Simulation summary

La₅CaS₈ (I4̄)
functional: r2SCAN+SOC
average DOS within approximately ±0.4 eV of the Fermi level: 0.541 states/eV per atom

CaMnO3 (Pm-3m)
functional: DFT (r2SCAN)
remark: not the ground state
density: 4.574 g/cm^3
average nearest-neighbor distance: 2.020 angstrom
unit-cell parameter a: 3.731 angstrom
mean distance between the manganese site and the 6 closest atoms: 1.865 angstrom

Mn₃Cr (Pm3̄m)
functional: DFT-LDA
average DOS within approximately ±0.2 eV of the Fermi level: 1.254 states/eV per atom
avg. Fermi velocity v_F: 4.189 10⁵ m/s

Mg4Co8Al3Si (Pm-3m)
functional: DFT (PBEsol)
modulus of rigidity (Hill average): 102.7 GPa
E_VRH: 252.7 GPa
elastic stiffness constant C11: 269.5 GPa
elastic stiffness constant C12: 99.49 GPa
elastic stiffness constant C44: 116.5 GPa
ν_H: 0.230

Nb12MoW3 (I4/mmm), -1% biaxial strain in the (001) plane
functional: MACE-MPA-0 (machine-learned potential)
cell volume per atom: 17 Å³ per atom

HfNb3CN2 (Imm2)
functional: DFT-LDA
remark: doubtful: it includes the strain energy of another functional's geometry
E_f: -1.3 eV atom⁻¹

H-type lanthanum pyrosilicate (P1̄), +1.6% strain applied along the [010] axis
functional: DFT (r2SCAN)
static dielectric constant ε_0: 14

AlAuMg₂Te₄ (I4̄2m)
functional: hybrid DFT (HSE06)
average electron effective mass: 0.14 mₑ